First-principles data

When Ge3Y2 (space group Immm) is calculated with DFT (r2SCAN), the nearest-neighbour spacing d(Ge–Ge) is 2.54 Å and the distance between the nearest yttrium and germanium atoms is 3.00 Å.
When AuN2Te (space group P-1) is calculated with r2SCAN shifted to the HSE06 gap+SOC, the theoretical E_onset − E_g is 0.70 eV, the direct absorption onset at α = 10 μm⁻¹ is 1.84 eV and the ideal solar cell efficiency for a 0.5 μm thick absorber with direct absorption only is 14.1 %.
When AgInMo2O8 (silver indium molybdate) (space group P-3m1) is calculated with hybrid DFT (HSE06), the theoretical smallest direct band-gap energy E_g,dir is 4.76 eV and the theoretical E_g^SOC is 4.63 eV. Experiment gives AgInMo2O8 (phase not stated) an optical gap of 2.25 eV (powder, nanostructure, hydrothermal nanosheets, from absorption edge, UV-vis diffuse reflectance).
We ran DFT (r2SCAN) on CoGaIrTi (space group F-43m) and found that its N(E_F) is 0.30 per eV per atom.
We ran DFT (r2SCAN) on AgGa4La2Ni3 (space group P-4m2) and found that its V_zz(La) is 5.45 ×10²¹ V/m², its η of the EFG at La is 0.12, its La quadrupolar coupling magnitude is 27.2 MHz, its highest-frequency La NQR line is 5.81 MHz, its V_zz(Ag) is 4.21 ×10²¹ V/m² and its η of the EFG at Ag is 0.00.
We ran DFT (r2SCAN) on Al3RuSc12 (space group P4/mmm) and found that its 3d-projected local density of states at the Fermi level per eV per scandium atom is 0.81, its 4d-projected local density of states at the Fermi level per eV per ruthenium atom is 0.49 and its 3p-projected local density of states at the Fermi level per eV per aluminum atom is 0.20.
We ran DFT (r2SCAN) on Fe3Pt (space group I4/mmm) and found that its λ_dip (reflectance) is 390 nm and its reflectance at the dip minimum is 52 %.
We ran DFT (r2SCAN) on ClLuO4Sb2 (space group P4/mmm) and found that its formation energy per atom is -2.2 eV per atom.
We ran DFT (r2SCAN) on CuDySn (space group P6_3/mmc) and found that its volume-specific absorption cross-section σ_abs/V of a small sphere in H₂O (400–700 nm) is 20 μm²/μm³ and its volume-specific absorption cross-section σ_abs/V of a small sphere in H₂O (700–1350 nm) is 4.6 μm²/μm³.
When Rh2PdSn (space group P4/mmm) is calculated with DFT (r2SCAN), the imaginary dielectric function ε_2 (interband only) at 3 eV is 17 and the imaginary dielectric function ε_2 (interband only) at 5 eV is 8.3.
When As2CuSr (space group I4/mmm) is calculated with DFT (r2SCAN), the volume-specific absorption cross-section σ_abs/V of a small sphere in H₂O (400–700 nm) is 30 μm²/μm³ and the volume-specific absorption cross-section σ_abs/V of a small sphere in H₂O (700–1350 nm) is 2.3 μm²/μm³.
When C15H10F2O (space group P-1) is calculated with r2SCAN+rVV10 shifted to the HSE06 gap, the direct absorption onset at α = 1 μm⁻¹ is 3.29 eV, the theoretical E_onset − E_g is 0.48 eV, the direct absorption onset at α = 10 μm⁻¹ is 3.35 eV, the α at 589 nm (direct transitions only) is 0.00 per μm and the ideal solar cell efficiency for a 0.5 μm thick absorber with direct absorption only is 2.7 %.
When AsGe3Rh4 (space group Pm) is calculated with DFT (r2SCAN), the 46 component of the elastic stiffness tensor in Voigt notation is -0.3 GPa.
When GaLa2Pd4Si3 (space group P-4m2) is calculated with DFT (r2SCAN), the formation energy per atom is -0.9 eV per atom.
We ran r2SCAN+rVV10 on Se4Sn2Sr (space group I222) and found that its m_h* along a is 0.48 mₑ, its hole effective mass along the b axis is 1.4 mₑ and its m*_h,∥c is 2.2 mₑ.
When CuF6SrZn (space group C2) is calculated with r2SCAN shifted to the HSE06 gap, the direct absorption onset at α = 1 μm⁻¹ is 4.79 eV, the theoretical E_onset − E_g is 0.03 eV, the direct absorption onset at α = 10 μm⁻¹ is 7.99 eV, the α at 589 nm (direct transitions only) is 0.00 per μm and the ideal solar cell efficiency for a 0.5 μm thick absorber with direct absorption only is 0.0 %.